Simulation summary

CdAl₄Sb₄S in R3m, #160 was studied in the study of doping limits (r2SCAN+rVV10, against HSE06's band edges), where its n-type Fermi-level limit below E_C equals 0.56 eV, its p-type pinning level E_pin − E_VBM equals 0.04 eV and its lower of the two doping limits, each measured into the gap from its band edge equals 0.04 eV. Within r2SCAN, Ba₅BiIr₄O₁₈ in P1, #1 is found to have a shear modulus G of 20 GPa and a Young's modulus of elasticity of 51 GPa. Sb₃Te₄ in R-3m, #166 (treated as non-magnetic) was studied in r2SCAN+rVV10, where its ρ_calc equals 6.50 g/cm³, its atomization energy per atom equals 2.69 eV per atom and its DOS(E_F) equals 0.508 per eV per atom. Within r2SCAN+U, a neutral vacant O site (Va_O) in TiV₂O₄ in Fd-3m, #227 (O-rich conditions) is found to have an E_f of 6.25 eV.